Simulation summary

1. AsNa₃S₄ (space group I4̄3m), constrained to the Na₃SbS₄ lattice: revTPSS computed smallest direct gap 1.805 eV
2. ordered Ge₀.₅Si₀.₅O₂ (space group P6₃), biaxially strained by -1% in the (0001) plane: rigid-ion Morse (force field) (remark: doubtful) strain energy E_s 2.349 meV/atom, direction-averaged in-plane stress σ_ip (positive for tension) -1.560 GPa
3. Mo₂SeTe₇W₂ (space group P3m1), biaxially strained by -1% in the (0001) plane: rev-vdW-DF2 strain energy E_s 2.600 meV/atom, direction-averaged in-plane stress σ_ip (positive for tension) -1.654 GPa
4. PdPt₃ (space group Pm3̄m): DFT-PBE mean atomic volume 15.5 A^3/atom
5. KNa₅S₆ (space group Amm2): DFT (LDA) hole effective mass (harmonic mean over directions) 1.028 m0
6. Cs₂Te (space group Fm3̄m): DFT-PBE incompressibility 10 GPa
7. ordered Sn₀.₅Ge₀.₂₅Si₀.₂₅ (space group R3m): DFT-PBE mean density of states in a window of roughly ±0.2 eV centred on E_F 0.189 states/eV per atom, mean carrier speed at the Fermi energy 4.727 10⁵ m/s
8. Mg₅S₃SeTe (space group Imm2): DFT-PBE computed smallest direct gap 1.898 eV
9. BrClN₂Zr₂, nanosheet: DFT-PBEsol (remark: doubtful) ionization energy 6.32 eV
10. BrILa (space group P3̄m1), P3̄m1 site ordering, fraction of unlike pairs = 10%: optB88-vdW (remark: doubtful) mean density of states in a window of roughly ±0.4 eV centred on E_F 0.850 states/eV per atom
11. LiPbGe (space group P63/mmc): DFT-PBE (remark: doubtful) mean density of states in a window of roughly ±0.2 eV centred on E_F 0.407 states/eV per atom
12. C₆Si₅Ta (space group Pm): MACE-MPA-0 (machine-learned potential) E_f -0.09 eV atom⁻¹